Computed values

When KHgPS4 (P2_1/m) is calculated with r2SCAN+rVV10, the field gradient Vzz (K) is 0.80 ×10²¹ V/m², the field gradient's asymmetry (K) is 0.54, the quadrupole coupling size (K) is 1.17 MHz, the highest NQR line (K) is 0.611 MHz, the field gradient Vzz (P) is -1.70 ×10²¹ V/m² and the field gradient's asymmetry (P) is 0.20.

We ran r²SCAN on MgCoIr (Imma) and found that its field gradient Vzz (Mg) is 0.94 ×10²¹ V/m², its field gradient's asymmetry (Mg) is 0.11, its quadrupole coupling size (Mg) is 4.54 MHz, its highest NQR line (Mg) is 1.36 MHz, its field gradient Vzz (Co) is 4.38 ×10²¹ V/m² and its field gradient's asymmetry (Co) is 0.92.